r2SCAN run on CuK3GeSi3 (space group Pmn21) finished: density = 2.47 g/cm³, energy above competing phases = 0 meV/atom, cohesive energy = 3.20 eV/atom
r2SCAN run on CuBSeS (space group Pna21) finished: density = 4.99 g/cm³, energy above competing phases = 42 meV/atom, cohesive energy = 4.19 eV/atom
r2SCAN+rVV10 run on ZnSrOS (space group P63mc) finished: density = 4.41 g/cm³, energy above competing phases = 0 meV/atom, cohesive energy = 4.47 eV/atom
r2SCAN+rVV10 run on ZnCdAgTe3 (space group P-3m1) finished: density = 6.18 g/cm³, energy above competing phases = 110 meV/atom, cohesive energy = 2.54 eV/atom, states at Fermi level = 0.46 per eV per atom
r2SCAN+rVV10 run on cubic HgCsCl3 (space group Pm-3m) finished: density = 4.96 g/cm³, energy above competing phases = 7 meV/atom, cohesive energy = 2.59 eV/atom
r2SCAN+U run on NiHfB2O6 (space group P2/c) finished: density = 6.05 g/cm³, energy above competing phases = 34 meV/atom
r2SCAN run on GaZn3Au2RhNi2 (space group I4mm) finished: density = 11.97 g/cm³, energy above competing phases = 29 meV/atom, cohesive energy = 3.52 eV/atom, states at Fermi level = 0.30 per eV per atom
r2SCAN run on Sc7GeN5 (space group P4mm), spin-restricted finished: density = 4.33 g/cm³, cohesive energy = 5.94 eV/atom, states at Fermi level = 0.563 per eV per atom
r2SCAN run on Na2N2O5 (space group C2), spin-restricted finished: density = 2.28 g/cm³, cohesive energy = 3.83 eV/atom
r2SCAN+rVV10 run on BiAs3O6 (space group P-3) finished: density = 5.14 g/cm³, energy above competing phases = 61 meV/atom, cohesive energy = 4.17 eV/atom
r2SCAN+rVV10 run on Ba5Ir6B6 (space group I4/mmm) finished: density = 8.30 g/cm³, cohesive energy = 6.06 eV/atom, states at Fermi level = 0.392 per eV per atom
r2SCAN run on BeSiAs2 (space group Pmc21) finished: density = 4.10 g/cm³, energy above competing phases = 16 meV/atom, cohesive energy = 3.83 eV/atom
r2SCAN run on Zr6Ti12TaSbO40 (space group P2) finished: density = 5.31 g/cm³, energy above competing phases = 27 meV/atom, cohesive energy = 6.91 eV/atom
r2SCAN+rVV10 run on BeGa2SbAsTe (space group P3m1) finished: density = 5.34 g/cm³, energy above competing phases = 59 meV/atom, cohesive energy = 3.36 eV/atom, states at Fermi level = 0.01 per eV per atom
r2SCAN run on VSeS (space group F-43m) finished: density = 4.57 g/cm³, cohesive energy = 4.30 eV/atom, states at Fermi level = 0.513 per eV per atom
r2SCAN run on AlGaN2 (space group Cmmm) finished: density = 4.56 g/cm³, energy above competing phases = 51 meV/atom, cohesive energy = 5.09 eV/atom
r2SCAN run on NiLaO3 (space group P63/mmc) finished: density = 7.22 g/cm³, energy above competing phases = 65 meV/atom, cohesive energy = 5.84 eV/atom, states at Fermi level = 0.05 per eV per atom [observed: NiLaO3 (rhombohedral, R-3c): density = 7.219 g/cm³]
r2SCAN run on HfGe (space group P21/m) finished: density = 11.49 g/cm³, energy above competing phases = 11 meV/atom, cohesive energy = 5.80 eV/atom, states at Fermi level = 0.20 per eV per atom
r2SCAN run on AlMg3Cu8GdSi3Te4Se12 (space group Pm) finished: density = 5.08 g/cm³, energy above competing phases = 109 meV/atom, cohesive energy = 3.65 eV/atom
r2SCAN run on U3Zr6C7N2 (space group P-31m) finished: density = 9.30 g/cm³, cohesive energy = 7.30 eV/atom, states at Fermi level = 0.532 per eV per atom
r2SCAN run on GaInS2 (space group C2/c) finished: density = 4.03 g/cm³, energy above competing phases = 77 meV/atom, cohesive energy = 3.44 eV/atom
r2SCAN+rVV10 run on NaTiS4 (space group C2/c) finished: density = 2.41 g/cm³, energy above competing phases = 135 meV/atom, cohesive energy = 4.07 eV/atom
r2SCAN run on MnP-type RhGe finished: density = 9.65 g/cm³, energy above competing phases = -58 meV/atom, cohesive energy = 5.22 eV/atom, states at Fermi level = 0.46 per eV per atom [observed: density = 9.7 g/cm³ (experimental, not X-ray)]
r2SCAN run on KZr2N3 (space group I4/mmm) finished: density = 4.63 g/cm³, energy above competing phases = -120 meV/atom, cohesive energy = 5.98 eV/atom